Simulation summary

Compound, Space group, System, Functional, Remark, Result
SnCo15Mg16Ge16, I-42m, -, DFT (PBEsol), -, bulk modulus 96 GPa
MoCa3O6, R3, -, r²SCAN+rVV10, -, bulk modulus 120 GPa
BiSbTe2S, R3m, (0001) surface, "HSE06, as a correction to r²SCAN+rVV10", from the mean of two unlike faces, HSE06 ionization potential of the most stable surface 4.64 eV; E_vac − E_C (HSE06) 4.26 eV
Ga4Sc8C3N, R-3m, no spin, DFT (r2SCAN), -, formation energy from the elements -0.8 eV/atom
Nb2BaO6, Pmc2_1, -, r²SCANh, -, magnetic moment per atom 0.0 μB/atom
ThZrC2, R-3m, (10-14) surface, DFT (r2SCAN), -, surface energy per unit area 1.1 J/m2
NiSc3Si3, C2/m, -, r²SCAN+rVV10, -, volume 17 Å3/atom
In3BiTe4(001), I4/mmm, -, r²SCAN+rVV10, -, surface energy per unit area 0.4 J/m2